HSE06 gives Bi4O10SiSn (Cm, No. 8) (remark: doubtful: it includes the strain energy of another functional's geometry) an energy of mixing ΔE_mix (reference states: Bi2SiO5 and Bi2SnO5, both in space group Cmc21) of 3.669 meV/atom.